Simulation summary

SrSe3 (P-421m)
functional: DFT-PBEsol
heat of formation: -1.01 eV atom⁻¹

cobaltite (cobalt arsenic sulfide)
functional: DFT-PBEsol
heat of formation: -0.57 eV atom⁻¹

Ti4CO5 (C2/m)
functional: DFT-PBEsol
heat of formation: -2.62 eV atom⁻¹

La2Cu4AsP3 (Amm2)
functional: DFT (r2SCAN)
heat of formation: -0.82 eV atom⁻¹

Pt2GeSi2 (P21/m)
functional: r2SCAN+SOC
remark: doubtful: it includes the strain energy of another functional's geometry
heat of formation: -0.43 eV atom⁻¹

intermetallic Sc3Ir2Cu (Cmmm)
functional: PET-OMat-S (machine-learned potential)
heat of formation: -0.80 eV atom⁻¹

HfIrGe (P63mc)
functional: DFT (r2SCAN)
heat of formation: -0.81 eV atom⁻¹

BaPdCl4 (barium palladium chloride) (Pbcn)
functional: r2SCAN+D3(BJ)-ATM
heat of formation: -1.85 eV atom⁻¹

intermetallic Mg2AgPd3Zn2 (Fmmm)
functional: PET-OMat-S (machine-learned potential)
heat of formation: -0.53 eV atom⁻¹

Pb5CdS6 (lead cadmium sulfide) (C2/m)
functional: DFT-PBEsol
heat of formation: -0.55 eV atom⁻¹

MgZn2S2Te (Imm2)
functional: PET-OMat-S (machine-learned potential)
heat of formation: -0.81 eV atom⁻¹

Zn2CdHgAs8 (zinc cadmium mercury arsenide) (C222)
functional: PET-OMAD-S (machine-learned potential)
heat of formation: -0.02 eV atom⁻¹